{"formula": "cubic CrSnO4", "sg": "#198", "case": "in the unit cell of WSnO4", "xc": "DFT-r2SCAN", "calculated energy band gap [eV]": 2.23}
{"formula": "D022 NbAl3", "sg": "I4/mmm", "xc": "HSEsol", "calculated energy band gap [eV]": 0.00, "lab value": "NbAl3 (tI8 (Al3Ti type), I4/mmm): band gap = 0 eV (a metal, no gap)"}